## ScZr2Rh4Zn [R-3m]
PET-MAD-S 1.6 (machine-learned potential) results
volume: 16.3 Å³/atom

## (010)-oriented ordered Hg0.75Zn0.25S surface [Cm], 4.0 Å thick film
GGA-PBEsol results
VBM depth below vacuum: 5.65 eV

## ordered AlP0.4Sb0.6 [Imm2], neutral H at an interstitial site (H_{i}), 30-atom simulation cell
DFT-LDA results
computed widest gap in the density of states around E_F: 0.248 eV
computed E_LUMO − E_HOMO: 0.000 eV

## Nb3V8Mo [P3m1], Ti incorporated on the Nb sublattice (Ti_{Nb}) (next to 4 Nb and 12 V), 1 in every 9 substituted
r²SCAN results
mean density of states in a window of roughly ±0.4 eV centred on E_F: 0.891 states/eV per atom

## ZnSiAsP [I2_12_12_1]
r²SCAN results
Debye temperature (elastic): 441.2 K

## rhombohedral Mn5Al8
HISS results
mean density of states in a window of roughly ±0.4 eV centred on E_F: 0.349 states/eV per atom
spin polarization P close to the Fermi level: -28.51 %
maximum site-projected spin moment: 3.769 μ_B

## Hf2ZrVSe8 [P2/m], Ta incorporated on the Hf sublattice (Ta_{Hf}) (site 1 of 2), 1 in every 4 substituted
rVV10 results
mean density of states in a window of roughly ±0.4 eV centred on E_F: 0.289 states/eV per atom
spin polarization P close to the Fermi level: 61.61 %
net magnetic moment of the simulation cell (spin only): 3.007 μ_B
maximum site-projected spin moment: 1.515 μ_B

## Nb9AlB17 [C2/m], two widely spaced dopants
HSE results
mean density of states in a window of roughly ±0.4 eV centred on E_F: 0.292 states/eV per atom

## M'-lutetium tantalate, Cr incorporated on the Lu sublattice (CrLu), 1 in every 4 substituted
HISS results
computed widest gap in the density of states around E_F: 5.773 eV
computed E_LUMO − E_HOMO: 5.773 eV
net magnetic moment of the simulation cell (spin only): 3 μ_B
maximum site-projected spin moment: 2.495 μ_B

## LaTiNO2 [P1], As substituting for O (site 6 of 8), 6.25% As
HSE results
computed E_LUMO − E_HOMO: 1.108 eV
net magnetic moment of the simulation cell (spin only): 1 μ_B
maximum site-projected spin moment: 0.288 μ_B

## Fe4Al3, (001) film, approximately 10 Å thick, {100} in cubic notation, with gallium replacing the outermost aluminum
HSE results
net magnetization: 1.46 μ_B/atom

## L12 TiPt3 [Pm-3m], Au substituting for Ti, 1 in 8
GGA-PBEsol results
remark: doubtful
mean density of states in a window of roughly ±0.4 eV centred on E_F: 0.479 states/eV per atom

## (001)-oriented VSi2O6 surface [C2/c], 5.0 Å thick film
GGA-PBEsol results
VBM depth below vacuum: 5.16 eV

## (11-20)-oriented KBiSeTe surface [R3m], 10.9 Å thick film
HISS+SOC results
computed minimum direct energy gap: 1.212 eV

## Cd2SSe [I41/amd], (110) surface, 7.8 Å film
HSE results
computed band gap: 0.98 eV

## (001)-oriented TiV3 surface [P4/nmm], 12.5 Å thick film
BEEF-vdW results
mean density of states in a window of roughly ±0.2 eV centred on E_F: 1.675 states/eV per atom

## Ta2Co3Ni3Al4 [I4/mmm]
r²SCAN results
mean density of states in a window of roughly ±0.4 eV centred on E_F: 0.644 states/eV per atom
E_mix (ref. TaCo3Al2 and TaNi3Al2, both P4/mmm): 13.81 meV per atom

## Hf6Te7Se5 [Pm]
GAM results
remark: doubtful: it includes the strain energy of another functional's geometry
formation energy from the elements: -0.53 eV/atom

## Ga2NP [Cm], Si incorporated on the Ga sublattice (SiGa) (site 1 of 6), 1 in every 12 substituted
HSE results
ΔE_sub: 0.79 eV

## (11-20)-oriented ordered AlAs0.6Sb0.4 surface [R3m], 6.2 Å thick film
DFT-LDA results
remark: doubtful: it includes the strain energy of another functional's geometry
surface energy: 0.79 J/m^2

## YScAs2O8 [I-4m2]
r²SCAN+rVV10 results
computed widest gap in the density of states around E_F: 4.661 eV
computed E_LUMO − E_HOMO: 4.661 eV

## Pb2ZnO2Cl2 [C2/m], sheet, 2-layer slab
rev-vdW-DF2 results
cleaving energy: 0.39 J/m^2

## Li4BaBiSb [P2/m]
r²SCAN0 results
computed band gap: 1.75 eV

## HfIr5Al4 [P4/mmm]
PET-OMat-S (machine-learned potential) results
bulk elastic modulus: 224 GPa

## ordered CaHf0.5Zr0.5Sb2 [P2/m], Bi incorporated on the Sb sublattice (BiSb) (next to 3 Ca, 1 Hf and 2 Zr), 1 in every 16 substituted
r²SCAN results
mean density of states in a window of roughly ±0.4 eV centred on E_F: 0.211 states/eV per atom

## InGa6Sb7 [P1], neutral In on the Sb site (InSb) (site 7 of 7), pure-element reservoirs, 28-atom supercell
HSE results
remark: doubtful: it includes the strain energy of another functional's geometry
formation energy: 1.85 eV

## Cs2NiPo2 [Immm], (100) surface, 7.9 Å film
HISS results
computed minimum direct energy gap: 0.879 eV

## ordered GaTeBr0.5I0.5 [Cm], neutral He at an interstitial site (He_{i}), pure-element reservoirs, 36-atom supercell
MACE-MPA-0+D3(BJ) (machine-learned potential) results
formation energy: 0.18 eV

## Fe [R-3m], (0001) surface, 7.7 Å film
AM05 results
remark: doubtful: it includes the strain energy of another functional's geometry
surface energy: 3.31 J/m^2
experiment: Fe (phase not stated): mean surface energy 2.1 J/m² (generally measured just below melting point)

## (10-10)-oriented NbAu2 surface [P6/mmm], 12.0 Å thick film
r²SCAN+SOC results
WF: 5.37 eV

## ordered Cd0.25Hg0.75Se0.25Te0.75 [R3m], Br incorporated on the Se sublattice (BrSe), 1 in every 4 substituted
r²SCAN results
a-axis length: 9.235 angstrom
unit-cell parameter c: 11.30 angstrom
average distance from the dopant site to its 4 nearest neighbors: 3.169 angstrom
relative change in volume per atom: 2.676 %

## Ta2W4Mo [R-3m], Mn incorporated on the W sublattice (MnW) (next to 3 Mo, 4 Ta and 7 W), 1 in every 16 substituted
PET-OMat-S (machine-learned potential) results
ΔE_sub: 0.34 eV